Computed values

(1 3 1)-oriented Nb2TaC3 surface (C2/m), outermost layer Nb2TaC3, subsurface Nb2TaC3; r²SCAN; outward shift δz of outer C atoms with respect to mid-slab: 0.05 angstrom; outward shift δz of outer Nb atoms with respect to mid-slab: -0.13 angstrom; outward shift δz of outer Ta atoms with respect to mid-slab: -0.14 angstrom
diamond-cubic germanium, Sb(Ge)-Sb(Ge); HSE; pairing energy (isolated defects minus complex) for Sb(Ge)^{+} + Sb(Ge)^{+} -> (Sb(Ge)-Sb(Ge))^{2+}: -0.43 eV; pairing energy (isolated defects minus complex) for Sb(Ge)^{+} + Sb(Ge)^{+} + 2 e⁻ -> (Sb(Ge)-Sb(Ge))^{0}: -0.21 eV
rock-salt magnesium oxide, B(Mg)-Li(Mg); PBE0; pairing energy (isolated defects minus complex) for B(Mg)^{+} + Li(Mg)^{0} -> (B(Mg)-Li(Mg))^{+}: 0.90 eV; pairing energy (isolated defects minus complex) for B(Mg)^{+} + Li(Mg)^{-} -> (B(Mg)-Li(Mg))^{0}: 1.01 eV; pairing energy (isolated defects minus complex) for B(Mg)^{0} + Li(Mg)^{-} -> (B(Mg)-Li(Mg))^{-}: 0.33 eV
Ir3MnCa2Ge4 (P-4m2), neutral point defect v(Ca), Ca-rich; r²SCAN; defect formation energy: 3.5 eV